- solution-phase ionization [MoO(OH)4]⁻ + H2O ⇄ [MoO(OH)5]²⁻ + H⁺ (solvent: water): ωB97M-V/SMD//B3LYP-D4 with no outer waters and a literature proton hydration energy (remark: this method missed its lab check; the method's mean absolute error on like measurements is 4.1 log units) dissociation constant (pKa, 25 °C) 22.0, ΔrG⦵(25 °C) 125.3 kJ/mol
- gas-phase reaction MgCl(NCO) → MgCl + NCO: PBE0-D3(BJ) R(Mg-N_LG) in the reactant, LG = leaving group 1.861 angstrom, total WMBO to the leaving ligand 0.29, inverse compliance constant of the breaking bond 290 N/m, Bader charge of the leaving ligand in the reactant -0.88 e, bond snapping energy (electronic, unrelaxed fragments) 453 kJ/mol
- pristine molybdenum (110) substrate, C atom (bonded to H, N and C, and to Mo of the surface; one of 2 alike) of intact adsorbed pyrrole, adsorption density 0.89 nm⁻²: r2SCAN ΔSCF on r2SCAN+rVV10 geometries (remark: its lab check passed, but had no case like this) C 1s core-level binding energy relative to EF (calibrated against one experimental peak) 284.75 eV
- clean (001) face of HfO2 in the monoclinic phase, surface Hf atom (bonded to 4 O, and to O of the adsorbate; 0.8 Å below the adsorbate-free surface's top heavy atom) beside reacted MeOH (split into CH3O (on Hf) and H (on O)), adsorption density 0.95 nm⁻²: r2SCAN on r2SCAN+rVV10 geometries (remark: the surface is metastable, as it has a lower form; other products may be lower) atoms-in-molecules (AIM) charge on Hf in the ground state 2.54 e, Bader charge on core-ionised Hf, counting the hole's positive charge 2.69 e
- gaseous SnMeBr, name: bromo(methyl)tin: ωB97M-V//ωB97X-D3(BJ) energy change on structural relaxation of the cation after vertical ionization -0.27 eV, change in anion energy upon geometry optimization from the neutral structure -0.16 eV
- quartz (SiO2) (P3_221), As at the O position (As_{O}): r2SCAN with HSE06 band edges (remark: the host's gap may be too narrow; this method missed its lab check) (+/0) CTL above the VBM 2.48 eV, (+/0) CTL below the CBM 5.31 eV, (0/-) CTL above the VBM 5.18 eV, (0/-) CTL below the CBM 2.61 eV
- a-Al2O3/a-InGaZnO4 stack, Ga atom (bonded to 4 O at 1.81 to 1.92 Å; 3.4 Å into the amorphous InGaZnO4 from the interface) in a stack: HSE06 (remark: one small model of the interface) IAO partial charge on Ga in the ground state 1.06 e
- amorphous InGaZnO4 (cooled at 3 K/ps), In atom (bonded to 6 O; 2.61 Å from the defect) at interstitial H (charge +1; as a hydroxyl; nearest metals Zn at 2.3 Å, Ga at 2.4 Å, Zn at 2.4 Å, In at 2.6 Å and Zn at 2.7 Å): HSE06 on r2SCAN geometries (remark: such values missed their lab check, which had only other elements; a learned potential made the glass) C_Q(¹¹⁵In) -92 MHz